First-principles data

[PBEsol] Sr-substituted polar orthorhombic Hf0.25Zr0.75O2 with Sr on 6.25% of cation sites and 3.12% of the O sites vacant to compensate it, zero stress, single Zr23Hf7Sr2O62 SQS, single domain, axis 1 ∥ long axis, axis 3 ∥ P (fluorite reference) (remark: not checked against measurements): elastic modulus C44 = 78 GPa, elastic modulus C55 = 70 GPa, elastic modulus C66 = 97 GPa
[r2SCAN+rVV10] Ba-substituted polar orthorhombic Hf0.5Zr0.5O2 with Ba on 6.25% of cation sites and 3.12% of the O sites vacant to compensate it, (001) film with ε_xx = ε_yy = 0% in the film plane, one quasirandom Hf15Zr15Ba2O62 supercell, monodomain, index 1 for the long axis, index 3 for the polarization direction relative to fluorite (remark: not checked against measurements): elastic modulus C44 = 87 GPa, elastic modulus C55 = 80 GPa, elastic modulus C66 = 105 GPa
[HSE06] polar Pca2₁ ZrO2 with cation-site fractions of 3.12% Ca and 3.12% W, zero stress, single Zr30CaWO64 SQS, single domain, axis 1 ∥ long axis, axis 3 ∥ P (fluorite reference) (remark: not checked against measurements): elastic modulus C44 = 85 GPa, elastic modulus C55 = 74 GPa, elastic modulus C66 = 114 GPa